Calculated properties

wurtzite GaN, palladium incorporated on the gallium sublattice, net magnetization 2 μB (q = -1), 1 μB (q = -2) by HISS -> mass-weighted displacement ΔQ between the charge states (-1/-2) 1.33 amu^½ Å, largest displacement of an atom between the charge states (-1/-2) 0.14 Å